Crystal & Symmetry & Case & observed & Theory & Result \\
\hline
ordered HfSe₀.₅S₀.₅ & Imm2 & - & - & PET-MAD-S 1.6 (machine-learned potential) & lowest optical-branch frequency at the BZ center (negative for an imaginary mode) 110.0 cm⁻¹ \\
CuAl₂ & I4/mmm & - & - & DFT (PBEsol) & lowest optical-branch frequency at the BZ center (negative for an imaginary mode) 168.4 cm⁻¹ \\
CaH2O2 & P-3m1 & +1.5% biaxial strain in the (0001) plane & unstrained CaH2O2 (P-3m1): refractive index = 1.574 (at 589 nm); unstrained CaH2O2 (portlandite, P-3m1): size of the birefringence = 0.029 (optically negative) & PBE+D3(BJ) & lowest optical-branch frequency at the BZ center (negative for an imaginary mode) 243.7 cm⁻¹; average electronic part of the relative permittivity 2.719; orientationally averaged refractive index in the long-wavelength limit 1.649; birefringence (ne − no) -0.076 \\
Zn2SiO4 & I-42d & - & Zn2SiO4 (willemite, R-3): refractive index = 1.69 (at 589 nm), size of the birefringence = 0.03 (at 589 nm) & DFT (PBEsol) & lowest optical-branch frequency at the BZ center (negative for an imaginary mode) 101.9 cm⁻¹; average electronic part of the relative permittivity 3.471; orientationally averaged refractive index in the long-wavelength limit 1.863; birefringence (ne − no) -0.023 \\